Simulation summary

Q: What does DFT-LDA give for NiPdSi2 in Pmn2_1?
A: The longest Si–X distance (X = first-shell neighbor) is 2.690 angstrom.

Task: estimate the GGA-PBE result for an isolated sheet of Mo3S4Se2 (+1% biaxial strain in its plane).
Answer: calculated Eg^dir 1.677 eV

Q: What does PBE0@PBE give for InAl2N3 in Cm (+1.2% biaxial strain in the (010) plane)?
A: The calculated band-gap energy is 3.24 eV.

Task: estimate the DFT-LDA result for MnNPV in Cc (+1.6% biaxial strain in the (001) plane, other dimensions held).
Answer: strain energy 6.847 meV atom⁻¹ and mean in-plane stress σ∥ (positive = tensile) 6.355 GPa